DFT results

| compound | symmetry | case | theory | remark | result |
|---|---|---|---|---|---|
| Cu2O(100) with 5.6 bridging OH per nm² (a model of copper's native oxide) | - | (2,4-dimethylpentadienyl)(ethylcyclopentadienyl)ruthenium adsorbed, 1.43 nm² cell | optB88-vdW//r²SCAN+rVV10 | not checked against measurements; crowded by its periodic images | molecular E_ads, negative for exothermic adsorption -1.18 eV |
| InSb | F-43m | intrinsic SF on (111), under 2% tensile biaxial strain in the plane | PBEsol on r²SCAN geometries | not checked against measurements | fault energy per unit area 41.6 mJ/m² |